PBEsol run on stannite SnCdCu2S4 (I-42m), uniaxial strain ε = +2.4% along [001] finished: total energy per atom referenced to zero strain = 1.631 meV/atom, stress along the uniaxial loading direction (positive for tension) = 1.084 GPa
GW (G0W0 from r2SCAN) run on ScLiC (F-43m) finished: calculated lowest direct bandgap = 1.671 eV
HSE06 run on HgTl2SiSe4 (I-42m), biaxial ε∥ = -1.5%, (100) plane finished: calculated E_gap = 1.39 eV
evGW0@r2SCAN run on AuLaSO2 (P21), biaxial ε∥ = -2.4%, (001) plane finished: calculated lowest direct bandgap = 3.327 eV